Task: estimate the PBEsol result for MoPt<sub>3</sub> [Pmmn] (under biaxial strain of -0.8% in the (100) plane).
Answer: minimum optical phonon frequency ω<sub>min</sub> at the Γ point (imaginary modes negative) 92.81 cm-1